Simulation summary

BaBr2F8 in No. 82 by DD-r2SCANH with spin-orbit coupling -> offset of the lowest direct gap above the band gap computed with DD-r²SCANH 0.03 eV
Tl2WO6 in No. 13 by DD-r2SCANH with spin-orbit coupling -> offset of the lowest direct gap above the band gap computed with DD-r²SCANH 0.00 eV
Ca2YB2N4Cl in No. 164 by DD-r2SCANH with spin-orbit coupling -> offset of the lowest direct gap above the band gap computed with DD-r²SCANH 0.00 eV
Be2B2PN5 in C2 by DD-r2SCANH -> offset of the lowest direct gap above the band gap computed with DD-r²SCANH 0.36 eV
SbAsSeS2 in P21 by DD-r2SCANH with spin-orbit coupling -> offset of the lowest direct gap above the band gap computed with DD-r²SCANH 0.14 eV
Hg2Ga2S5 in No. 5 by DD-r2SCANH with spin-orbit coupling -> offset of the lowest direct gap above the band gap computed with DD-r²SCANH 0.00 eV
Ag2GeO3 in No. 19 by DD-r2SCANH with spin-orbit coupling -> offset of the lowest direct gap above the band gap computed with DD-r²SCANH 0.02 eV
Cd3(BO3)N in No. 160 by DD-r2SCANH with spin-orbit coupling -> offset of the lowest direct gap above the band gap computed with DD-r²SCANH 1.27 eV
YScS3 in No. 62 by DD-r2SCANH with spin-orbit coupling -> offset of the lowest direct gap above the band gap computed with DD-r²SCANH 0.17 eV
Na2CaBr4 in No. 139 by DD-r2SCANH with spin-orbit coupling -> offset of the lowest direct gap above the band gap computed with DD-r²SCANH 0.10 eV
Hg2CdZnS4 in No. 81 by DD-r2SCANH with spin-orbit coupling -> offset of the lowest direct gap above the band gap computed with DD-r²SCANH 0.00 eV
Zr2SnO6 in No. 136 by DD-r2SCANH with spin-orbit coupling -> offset of the lowest direct gap above the band gap computed with DD-r²SCANH 0.00 eV
TlIn3O3(OH)5F in No. 31 by DD-r2SCANH with spin-orbit coupling -> offset of the lowest direct gap above the band gap computed with DD-r²SCANH 0.00 eV
Mg2SnSe3 in No. 15 by DD-r2SCANH with spin-orbit coupling -> offset of the lowest direct gap above the band gap computed with DD-r²SCANH 0.35 eV
YSbSi2As8Te6 in No. 143 by DD-r2SCANH with spin-orbit coupling -> offset of the lowest direct gap above the band gap computed with DD-r²SCANH 0.29 eV
Li2HgCl4 in No. 74 by DD-r2SCANH with spin-orbit coupling -> offset of the lowest direct gap above the band gap computed with DD-r²SCANH 0.00 eV
SiC in No. 62 by DD-r2SCANH -> offset of the lowest direct gap above the band gap computed with DD-r²SCANH 0.02 eV
monoclinic Cu2SiS3 in Cc by DD-r2SCANH with spin-orbit coupling -> offset of the lowest direct gap above the band gap computed with DD-r²SCANH 0.00 eV
K2BiS2 in P-1 by DD-r2SCANH with spin-orbit coupling -> offset of the lowest direct gap above the band gap computed with DD-r²SCANH 0.04 eV
Ba2CaH6 in No. 225 by DD-r2SCANH with spin-orbit coupling -> offset of the lowest direct gap above the band gap computed with DD-r²SCANH 0.09 eV
Ca2HfTiO6 in No. 146 by DD-r2SCANH with spin-orbit coupling -> offset of the lowest direct gap above the band gap computed with DD-r²SCANH 0.05 eV
Al2SbAs in No. 115 by DD-r2SCANH with spin-orbit coupling -> offset of the lowest direct gap above the band gap computed with DD-r²SCANH 0.00 eV
rutile SnO2 by DD-r2SCANH with spin-orbit coupling -> offset of the lowest direct gap above the band gap computed with DD-r²SCANH 0.00 eV
Lu2Sn2O7 in Fd-3m by DD-r2SCANH with spin-orbit coupling -> offset of the lowest direct gap above the band gap computed with DD-r²SCANH 0.00 eV